## aqueous Si–O scission in a Si(OSiH3)2(OH)-OSiH3 cluster used to model SiO2 (H2O as the attacking species, ethylenediamine as the promoter), with 3 extra explicit water molecules and 1 M etchant, via an associative route
ωB97M-V/SMD//B3LYP-D4 results
remark: this method missed its lab check
gas-phase electronic part of the Gibbs energy barrier at 25 °C: -9.8 kJ/mol
continuum solvation part of the Gibbs energy barrier at 25 °C: -14.4 kJ/mol
zero-point part of the Gibbs energy barrier at 25 °C: 7.0 kJ/mol
thermal enthalpy part of the Gibbs energy barrier at 25 °C: -4.7 kJ/mol
entropic (-TΔS) part of the Gibbs energy barrier at 25 °C: 70.1 kJ/mol

## Al-O bond breaking by HF2⁻(aq) in Al2O3 modeled as an Al(OH)F(H2O)-OAl(OH)2(H2O) cluster, extra explicit waters: 3, etchant: 1 M, path: new group binds to the metal first
ωB97M-V/SMD//B3LYP-D4 results
remark: this method missed its lab check; the metal has fewer neighbors than in many solids, so may react far more easily than its film; the metal may hold too few waters; ωB97M-V's barriers on metals are below measured ones; forms with a further bridge, which can be much lower, were left out
gas-phase electronic part of the Gibbs energy barrier at 25 °C: 9.2 kJ/mol
continuum solvation part of the Gibbs energy barrier at 25 °C: 26.2 kJ/mol
zero-point part of the Gibbs energy barrier at 25 °C: 1.4 kJ/mol
thermal enthalpy part of the Gibbs energy barrier at 25 °C: -3.8 kJ/mol
entropic (-TΔS) part of the Gibbs energy barrier at 25 °C: 7.6 kJ/mol

## the aqueous cleavage of the Ga-N bond of GaCl2(H2O)-NH2 (a cluster model of GaN) by HBr, 3 further explicit waters, etchant at 1 mol/L, its parts already together, a path on which the metal first binds the new group
ωB97M-V/SMD//B3LYP-D4 results
remark: this method missed its lab check; the metal has fewer neighbors than in many solids, so may react far more easily than its film; the metal may hold too few waters; ωB97M-V's barriers on metals are below measured ones
gas-phase electronic part of the Gibbs energy barrier at 25 °C: 50.8 kJ/mol
continuum solvation part of the Gibbs energy barrier at 25 °C: 4.2 kJ/mol
zero-point part of the Gibbs energy barrier at 25 °C: -6.9 kJ/mol
thermal enthalpy part of the Gibbs energy barrier at 25 °C: -2.0 kJ/mol
entropic (-TΔS) part of the Gibbs energy barrier at 25 °C: 4.7 kJ/mol

## water-induced Al–O bond scission in aqueous Al(OH)F(H2O)-OAl(OH)2(H2O) (a molecular model of Al2O3), hydrolysis in pure H₂O, 3 explicit waters in addition to the reactants
ωB97M-V/SMD//B3LYP-D4 results
remark: this method missed its lab check; the metal has fewer neighbors than in many solids, so may react far more easily than its film; the metal may hold too few waters; ωB97M-V's barriers on metals are below measured ones; forms with a further bridge, which can be much lower, were left out
gas-phase electronic part of the Gibbs energy barrier at 25 °C: 78.9 kJ/mol
continuum solvation part of the Gibbs energy barrier at 25 °C: -33.4 kJ/mol
zero-point part of the Gibbs energy barrier at 25 °C: -7.7 kJ/mol
thermal enthalpy part of the Gibbs energy barrier at 25 °C: -1.5 kJ/mol
entropic (-TΔS) part of the Gibbs energy barrier at 25 °C: 1.9 kJ/mol

## aqueous Ta–O cleavage reaction between NH2OH (reacting at its O site) and TaO(OH)2-OTaO(OH)2 (a molecular model of Ta2O5), extra explicit waters: 3, etchant: 1 M, path: new group binds to the metal first
ωB97M-V/SMD//B3LYP-D4 results
remark: this method missed its lab check; the metal has fewer neighbors than in many solids, so may react far more easily than its film; the metal may hold too few waters; ωB97M-V's barriers on metals are below measured ones; forms with a further bridge, which can be much lower, were left out
gas-phase electronic part of the Gibbs energy barrier at 25 °C: 50.9 kJ/mol
continuum solvation part of the Gibbs energy barrier at 25 °C: 6.7 kJ/mol
zero-point part of the Gibbs energy barrier at 25 °C: -3.4 kJ/mol
thermal enthalpy part of the Gibbs energy barrier at 25 °C: -0.5 kJ/mol
entropic (-TΔS) part of the Gibbs energy barrier at 25 °C: -0.6 kJ/mol

## H3PO4-induced splitting of the Si–N bond in a water-solvated silicon nitride cluster (Si(NHSiH3)2F-NHSiH3), with 3 extra explicit water molecules and 1 M etchant, via an associative route
ωB97M-V/SMD//B3LYP-D4 results
remark: this method missed its lab check; ωB97M-V's Si-N barriers are far below those from measured etch rates
gas-phase electronic part of the Gibbs energy barrier at 25 °C: -106.5 kJ/mol
continuum solvation part of the Gibbs energy barrier at 25 °C: 83.6 kJ/mol
zero-point part of the Gibbs energy barrier at 25 °C: 7.6 kJ/mol
thermal enthalpy part of the Gibbs energy barrier at 25 °C: -1.2 kJ/mol
entropic (-TΔS) part of the Gibbs energy barrier at 25 °C: 58.3 kJ/mol

## hydrolytic cleavage of Si(OSiH3)2(CH3)-OSiH3 (model cluster for low-k SiOCH) at its Si–O bond with the aid of H3PO4 in aqueous medium, with 3 extra explicit water molecules and 1 M etchant, via an associative route
ωB97M-V/SMD//B3LYP-D4 results
remark: this method missed its lab check
gas-phase electronic part of the Gibbs energy barrier at 25 °C: 49.2 kJ/mol
continuum solvation part of the Gibbs energy barrier at 25 °C: -12.7 kJ/mol
zero-point part of the Gibbs energy barrier at 25 °C: 7.1 kJ/mol
thermal enthalpy part of the Gibbs energy barrier at 25 °C: -2.4 kJ/mol
entropic (-TΔS) part of the Gibbs energy barrier at 25 °C: 64.6 kJ/mol

## the aqueous cleavage of the Si-O bond of Si(OH)3-OSiH3 (a cluster model of SiO2) by water, 4 further explicit waters, in pure water, associative path
ωB97M-V/SMD//B3LYP-D4 results
remark: this method missed its lab check
gas-phase electronic part of the Gibbs energy barrier at 25 °C: 22.1 kJ/mol
continuum solvation part of the Gibbs energy barrier at 25 °C: -3.7 kJ/mol
zero-point part of the Gibbs energy barrier at 25 °C: 9.0 kJ/mol
thermal enthalpy part of the Gibbs energy barrier at 25 °C: -7.3 kJ/mol
entropic (-TΔS) part of the Gibbs energy barrier at 25 °C: 65.2 kJ/mol

## aqueous cleavage of the Sn-O bond of Sn(OH)3-OIn(OH)2(H2O) (a cluster model of an oxide of In, Ga, Zn or Sn, such as IGZO or ITO) by HCl, 3 additional explicit water molecules, 1 M preassociated etchant, incoming ligand binds to the metal first
ωB97M-V/SMD//B3LYP-D4 results
remark: this method missed its lab check; the metal has fewer neighbors than in many solids, so may react far more easily than its film; the metal may hold too few waters; ωB97M-V's barriers on metals are below measured ones; forms with a further bridge, which can be much lower, were left out
gas-phase electronic part of the Gibbs energy barrier at 25 °C: 79.1 kJ/mol
continuum solvation part of the Gibbs energy barrier at 25 °C: -20.5 kJ/mol
zero-point part of the Gibbs energy barrier at 25 °C: 2.1 kJ/mol
thermal enthalpy part of the Gibbs energy barrier at 25 °C: -3.1 kJ/mol
entropic (-TΔS) part of the Gibbs energy barrier at 25 °C: 5.9 kJ/mol

## aqueous cleavage of the In-O bond of In(OH)2(H2O)-OZn(OH)(H2O)2 (a cluster model of an oxide of In, Ga, Zn or Sn, such as IGZO or ITO) by F⁻, extra explicit waters: 3, etchant: 1 M, path: new group binds to the metal first
ωB97M-V/SMD//B3LYP-D4 results
remark: this method missed its lab check; the metal has fewer neighbors than in many solids, so may react far more easily than its film; the metal may hold too few waters; ωB97M-V's barriers on metals are below measured ones; forms with a further bridge, which can be much lower, were left out
gas-phase electronic part of the Gibbs energy barrier at 25 °C: 41.8 kJ/mol
continuum solvation part of the Gibbs energy barrier at 25 °C: 1.8 kJ/mol
zero-point part of the Gibbs energy barrier at 25 °C: -4.6 kJ/mol
thermal enthalpy part of the Gibbs energy barrier at 25 °C: -0.1 kJ/mol
entropic (-TΔS) part of the Gibbs energy barrier at 25 °C: -1.1 kJ/mol

## Si-O bond breaking by HF2⁻(aq) in SiO2 modeled as a Si(OH)2F-OSiH3 cluster, with 3 extra explicit water molecules and 1 M etchant, via an associative route
ωB97M-V/SMD//B3LYP-D4 results
remark: this method missed its lab check
gas-phase electronic part of the Gibbs energy barrier at 25 °C: -85.5 kJ/mol
continuum solvation part of the Gibbs energy barrier at 25 °C: 46.5 kJ/mol
zero-point part of the Gibbs energy barrier at 25 °C: 17.2 kJ/mol
thermal enthalpy part of the Gibbs energy barrier at 25 °C: -3.6 kJ/mol
entropic (-TΔS) part of the Gibbs energy barrier at 25 °C: 62.4 kJ/mol

## the aqueous cleavage of the In-N bond of In(OH)2(H2O)-NH2 (a cluster model of InN) by H3PO4, 3 further explicit waters, etchant at 1 mol/L, a path on which the metal first binds the new group
ωB97M-V/SMD//B3LYP-D4 results
remark: this method missed its lab check; the metal has fewer neighbors than in many solids, so may react far more easily than its film; the metal may hold too few waters; ωB97M-V's barriers on metals are below measured ones
gas-phase electronic part of the Gibbs energy barrier at 25 °C: 52.8 kJ/mol
continuum solvation part of the Gibbs energy barrier at 25 °C: 9.6 kJ/mol
zero-point part of the Gibbs energy barrier at 25 °C: -1.4 kJ/mol
thermal enthalpy part of the Gibbs energy barrier at 25 °C: -1.8 kJ/mol
entropic (-TΔS) part of the Gibbs energy barrier at 25 °C: 3.5 kJ/mol